Calculated properties

Calculations on Mo(110) with adsorbed cyclo-CH2CH2CH2CH2CH2CH with rev-vdW-DF2 yield a minimum adsorbate–surface C–Mo distance of 2.31 Å, a minimum adsorbate–surface H–Mo distance of 2.02 Å, an intra-adsorbate C–H bond length of 1.16 Å and a d_max(C-C) within the adsorbate of 1.54 Å.